Calculated properties

Q: What does r2SCAN meta-GGA give for trigonal N2Na2Th in P-3 (at 6 GPa)?
A: The theoretical smallest direct gap is 2.477 eV.

Task: estimate the DFT (PBE) result for ZrNbN2 in P-6m2 (+1.5% biaxial strain in the (0001) plane).
Answer: lowest optical phonon at the zone centre (negative if imaginary) 146.9 cm⁻¹

Q: What does DFT-LDA give for Sr2HfRuO6 in P4/mmm?
A: The theoretical band gap is 0.00 eV.

Task: estimate the PBE+D3(BJ) result for hexagonal S2Se2SnTa in P-6m2.
Answer: volume 21.6 Å³/atom

Task: estimate the DFT (PBEsol) result for rhombohedral GeMg2O6Ti in R3.
Answer: formation energy -2.65 eV/atom

Q: What does DFT (PBEsol) give for ScGaAl2N4 in Cm (at 2.5 GPa)?
A: The hole mass (harmonic mean over directions) is 1.622 m_e.

Q: What does GLLB-SC give for a 2D slab of Sb2SeTe2 (+0.5% uniaxial strain along the shortest lattice vector)?
A: The theoretical smallest direct gap is 1.456 eV.

Task: estimate the DFT (PBE) result for tetragonal Ba2NbO6Sb in P4/mmm.
Answer: volume 15.5 Å³/atom

Q: What does DFT (PBEsol) give for monoclinic Al2N6Sc3Y in C2/m?
A: The volume is 10.9 Å³/atom.

Task: estimate the PET-MAD-S 1.6 (machine-learned potential) result for cubic C3NTi4 in Pm-3m (fixed Hf4C3N cell).
Answer: longitudinal speed of sound in a polycrystal 8.143 km/s, transverse speed of sound in a polycrystal 5.269 km/s and elastic Debye temperature 746.4 K

Q: What does r2SCAN meta-GGA give for NaLiMg2Pd2H6 in P-3m1?
A: The volume is 11.4 Å³/atom.

Q: What does MS2 give for rhombohedral As2SeTe2 in R3m (remark: doubtful: the gap is so narrow that the bands may be inverted)?
A: The mean electron effective mass is 0.06 m_e.

Task: estimate the r2SCAN meta-GGA result for orthorhombic GeNi4Si in Pmmn.
Answer: density of states within about 0.4 eV of the Fermi level 0.522 states/eV per atom

Q: What does DFT (PBEsol) give for tetragonal Ba2O6SnTa in P4/mmm ((001) biaxial strain, ε = +3.6%)?
A: The density of states within about 0.2 eV of the Fermi level is 0.102 states/eV per atom and the mean in-plane stress, positive in tension is 10.12 GPa.

Q: What does PET-OMat-S (machine-learned potential) give for ZrCoBi in F-43m?
A: The formation energy is -0.42 eV/atom.

Q: What does PBE+D3(BJ) give for monoclinic SnTe8TiZr2 in P2/m (uniaxial ε_[100] = +3%, ε_⊥ = 0)?
A: The theoretical band gap is 0.00 eV.

Q: What does DFT (PBE) give for PbCdSSe in Pmm2?
A: The volume is 27.4 Å³/atom.

Task: estimate the DFT (PBEsol) result for tetragonal MnTe2Zn in P-4m2 (remark: not the ground state).
Answer: volume 28.9 Å³/atom

Task: estimate the GFN1-xTB (tight binding) result for rhombohedral C7Si6Ti in R3m (uniaxially strained by -1.5% along [0001]).
Answer: volume 11.2 Å³/atom

Task: estimate the PET-OMat-S (machine-learned potential) result for monoclinic Ge2MoNi3Si2 in Pm.
Answer: bulk modulus 153 GPa

Q: What does MACE-MPA-0+D3(BJ) (machine-learned potential) give for a 2D slab of Sb2Te3 (-3% in-plane biaxial strain)?
A: The energy relative to the unstrained cell is 11.98 meV/atom and the mean in-plane stress, positive in tension is -2.151 N/m.

Q: What does DFT (PBE) give for orthorhombic Ba3O9PbTi2 in Amm2 (at 4 GPa)?
A: The mean electron effective mass is 0.48 m_e.

Task: estimate the HSE06 hybrid DFT result for tetragonal HfO8Si2Zr in I-4m2.
Answer: theoretical band gap 6.48 eV

Task: estimate the SevenNet-l3i5 (machine-learned potential) result for monoclinic C5Nb3W3 in Cm ((001) biaxial strain, ε = -1.6%).
Answer: volume 11.6 Å³/atom

Q: What does PET-OMat-S+D3(BJ) (machine-learned potential) give for hexagonal BGaNP in P-6m2 ((0001) biaxial strain, ε = +0.5%)?
A: The energy relative to the unstrained cell is 1.355 meV/atom and the mean in-plane stress, positive in tension is 2.716 GPa.

Task: estimate the DFT (PBEsol) result for NiWO4 in P2/c (-2% biaxial strain in the (100) plane).
Answer: net magnetic moment 0.33 μB/atom

Task: estimate the GLLB-SC result for trigonal S3SeZn4 in P3m1 ((0001) biaxial strain, ε = +1%).
Answer: theoretical band gap 2.55 eV

Q: What does DFT (PBEsol) give for orthorhombic Mg2O3Zn in Immm (-2.4% biaxial strain in (010), no Poisson relaxation)?
A: The energy relative to the unstrained cell is 15.30 meV/atom and the mean in-plane stress, positive in tension is -11.15 GPa.

Q: What does DFT (PBE) give for cubic BiIn in F-43m (remark: doubtful)?
A: The density of states within about 0.2 eV of the Fermi level is 0.089 states/eV per atom.

Q: What does HSE06@PBE give for Li2TaNbO6 in P4/m (at 5 GPa)?
A: The theoretical band gap is 3.92 eV.

Task: estimate the DFT (PBE) result for trigonal InO3Sc in P3m1.
Answer: formation energy -2.43 eV/atom

Q: What does DFT (PBE) give for a sheet of ZrSnS4?
A: The theoretical smallest direct gap is 0.800 eV.